DFT results

crystal, case, method, "(Z*_11 + Z*_22)/2 of O, mean, with axis 3 along c [e]", mean Z*_33 of O (3 ∥ c) [e]
Li/B co-substituted wurtzite ZnO with cation-site fractions of 8.33% Li and 8.33% B, "zero stress, one Zn₄₀Li₄B₄O₄₈ special quasirandom structure (SQS)", r2SCAN+rVV10, -1.97, -2.08